DFT results

- wurtzite gallium monophosphide(10-10) surface (No. 186), 6.6 Å film: HSE06@PBE CBM depth below vacuum 3.6 eV; vs measured: GaP (cubic, F-43m): electron affinity 3.8 eV
- MgZnO2 (P4/mmm), (110) surface, 12.7 Å film: DFT (LDA) CBM depth below vacuum 3.5 eV
- rock-salt lithium hydride(001) surface, 16.1 Å film: RPBE CBM depth below vacuum 1.6 eV
- Na3HF2(001) surface (No. 12), 12.7 Å film: HSE06@PBE CBM depth below vacuum 0.7 eV